| Formula | System | Method | Remark | Transition level (+1/-1) below E_c [eV] |
|---|---|---|---|---|
| Cl on O's site in amorphous InGaZnO4 (cooled at 270 K/ps) | at an O site originally bonded to Ga at 1.84 Å, Zn at 2.05 Å, In at 2.14 Å, Zn at 2.18 Å | DFT-r2SCAN | a learned potential made the glass; not checked against measurements; one site in one model; in a larger cell the conduction band may take its electrons | -0.69 |